DFT results

Q: What does OFR2 give for W$_{2}$Nb$_{4}$C$_{5}$Si (P3m1, No. 156)?
A: The density of electronic states g(E) within roughly 0.4 eV on either side of the Fermi level is 0.545 states/eV per atom.

Task: estimate the DFT-LDA result for Co$_{4}$Si (I4/m, No. 87).
Answer: density of electronic states g(E) within roughly 0.4 eV on either side of the Fermi level 1.436 states/eV per atom, electron spin polarization in an energy window around E$_{F}$ -31.70 % and max. atomic spin moment m$_{s}$ 1.046 μ_B

Q: What does hybrid DFT (HSE06) give for Sc$_{4}$Mn$_{5}$RuSn$_{2}$ (C2/m, No. 12)?
A: The density of electronic states g(E) within roughly 0.4 eV on either side of the Fermi level is 0.474 states/eV per atom, the electron spin polarization in an energy window around E$_{F}$ is -27.53 %, the max. atomic spin moment m$_{s}$ is 4.245 μ_B and the ΔE$_{mix}$ vs. P-3m1 Sc$_{2}$Ru$_{3}$Sn and P-3m1 Sc$_{2}$Mn$_{3}$Sn is 6.097 meV per atom.

Q: What does DFT-LDA give for Sn$_{7}$Ge$_{3}$PbSi (P3m1, No. 156)?
A: The density of electronic states g(E) within roughly 0.4 eV on either side of the Fermi level is 0.073 states/eV per atom.

Q: What does rVV10 give for Nb$_{3}$MoS$_{8}$ (R3m, No. 160) (-3% biaxial strain in the (0001) plane)?
A: The density of electronic states g(E) within roughly 0.4 eV on either side of the Fermi level is 0.627 states/eV per atom, the strain-induced change in total energy is 26.88 meV per atom and the avg. in-plane stress (+ = tension) is -7.588 GPa.

Task: estimate the hybrid DFT (HSE06) result for LaPdInGa$_{2}$ (F222, No. 22).
Answer: density of electronic states g(E) within roughly 0.4 eV on either side of the Fermi level 0.375 states/eV per atom

Task: estimate the DFT-LDA result for Y$_{3}$Cu$_{2}$PdIn$_{3}$ (P-62m, No. 189).
Answer: density of electronic states g(E) within roughly 0.4 eV on either side of the Fermi level 0.582 states/eV per atom

Task: estimate the HISS result for Au$_{3}$Co$_{2}$NiO$_{6}$ (C2/m, No. 12) (remark: not the ground state).
Answer: density of electronic states g(E) within roughly 0.4 eV on either side of the Fermi level 0.049 states/eV per atom, electron spin polarization in an energy window around E$_{F}$ 61.82 % and max. atomic spin moment m$_{s}$ 1.735 μ_B

Q: What does DFT (PBEsol) give for Ta$_{2}$Co$_{3}$Ru$_{3}$ (Fmmm, No. 69)?
A: The density of electronic states g(E) within roughly 0.4 eV on either side of the Fermi level is 1.069 states/eV per atom, the Voigt–Reuss–Hill shear modulus is 136.2 GPa, the Hill Young's modulus E$_{H}$ is 352.8 GPa, the frequency of the highest optical mode at Γ in the computed cell is 272.1 cm^-1, the ΔE$_{mix}$ vs. Pm-3m TaCo$_{3}$ and Pm-3m TaRu$_{3}$ is 24.09 meV per atom and the VRH Poisson's ratio is 0.295.

Q: What does DFT (PBEsol) give for Ta$_{5}$Mo (Cmmm, No. 65)?
A: The density of electronic states g(E) within roughly 0.4 eV on either side of the Fermi level is 1.134 states/eV per atom, the Voigt–Reuss–Hill shear modulus is 64.34 GPa, the Hill Young's modulus E$_{H}$ is 175.7 GPa, the frequency of the highest optical mode at Γ in the computed cell is 197.4 cm^-1, the VRH Poisson's ratio is 0.365 and the longitudinal wave velocity of the polycrystalline aggregate is 4.340 km s⁻¹.

Task: estimate the vdW-DF2 result for V$_{3}$PdAu (Fmm2, No. 42).
Answer: density of electronic states g(E) within roughly 0.4 eV on either side of the Fermi level 0.949 states/eV per atom

Task: estimate the DFT (PBEsol) result for NbPdSi (Pnma).
Answer: density of electronic states g(E) within roughly 0.4 eV on either side of the Fermi level 0.571 states/eV per atom, Voigt–Reuss–Hill shear modulus 91.71 GPa, Hill Young's modulus E$_{H}$ 240.8 GPa, VRH Poisson's ratio 0.313, longitudinal wave velocity of the polycrystalline aggregate 6.292 km s⁻¹ and transverse sound velocity v$_{t}$ of the polycrystalline aggregate 3.285 km s⁻¹

Task: estimate the DFT (PBEsol) result for HfTi$_{3}$Ir$_{4}$ (Imm2, No. 44).
Answer: density of electronic states g(E) within roughly 0.4 eV on either side of the Fermi level 0.751 states/eV per atom, Voigt–Reuss–Hill shear modulus 74.98 GPa, Hill Young's modulus E$_{H}$ 203.4 GPa, frequency of the highest optical mode at Γ in the computed cell 279.5 cm^-1, ΔE$_{mix}$ vs. Cmmm TiIr and Cmmm HfIr 26.62 meV per atom and VRH Poisson's ratio 0.356

Q: What does DFT-LDA give for cubic perovskite BaNbO$_{3}$ (Pm-3m, No. 221)?
A: The density of electronic states g(E) within roughly 0.4 eV on either side of the Fermi level is 0.254 states/eV per atom.

Q: What does vdW-DF3-opt2 give for Sr$_{2}$Pt$_{3}$Cu (R-3m, No. 166)?
A: The density of electronic states g(E) within roughly 0.4 eV on either side of the Fermi level is 0.451 states/eV per atom.

Q: What does DFT (r2SCAN) give for NbPd (P4/mmm, No. 123)?
A: The density of electronic states g(E) within roughly 0.4 eV on either side of the Fermi level is 0.735 states/eV per atom.

Task: estimate the r2SCAN+rVV10 result for TiTeSe (Cm).
Answer: density of electronic states g(E) within roughly 0.4 eV on either side of the Fermi level 0.388 states/eV per atom and ΔE$_{mix}$ vs. P-3m1 TiTe$_{2}$ and P-3m1 TiSe$_{2}$ 10.10 meV per atom

Q: What does TASK give for L21 HfPd$_{2}$Al?
A: The density of electronic states g(E) within roughly 0.4 eV on either side of the Fermi level is 0.479 states/eV per atom.

Q: What does optB86b-vdW give for Y$_{3}$Ag$_{2}$In (P4/mmm, No. 123)?
A: The density of electronic states g(E) within roughly 0.4 eV on either side of the Fermi level is 0.855 states/eV per atom.

Q: What does optB86b-vdW give for Lu$_{4}$SiGe$_{3}$S$_{4}$ (I-42m, No. 121)?
A: The density of electronic states g(E) within roughly 0.4 eV on either side of the Fermi level is 0.304 states/eV per atom.

Q: What does DFT (r2SCAN) give for Sc$_{3}$CoNiZn (I4/mmm, No. 139) (remark: doubtful: the cells may be in different spin or electronic states, so their differences needn't come from the stated change)?
A: The density of electronic states g(E) within roughly 0.4 eV on either side of the Fermi level is 0.629 states/eV per atom, the frequency of the highest optical mode at Γ in the computed cell is 278.3 cm^-1 and the ΔE$_{mix}$ vs. P4/mmm Sc$_{3}$Co$_{2}$Zn and P4/mmm Sc$_{3}$Ni$_{2}$Zn is 40.96 meV per atom.

Task: estimate the DFT-LDA result for Ti2Mo2Se5Te3 (P3m1) (on the lattice of W2Mo2Se5Te3).
Answer: density of electronic states g(E) within roughly 0.4 eV on either side of the Fermi level 0.468 states/eV per atom

Task: estimate the SOGGA result for Rh$_{2}$PtCu$_{3}$ (Pm, No. 6).
Answer: density of electronic states g(E) within roughly 0.4 eV on either side of the Fermi level 1.098 states/eV per atom

Task: estimate the HSEsol result for TaIr2 (P2/m).
Answer: density of electronic states g(E) within roughly 0.4 eV on either side of the Fermi level 0.321 states/eV per atom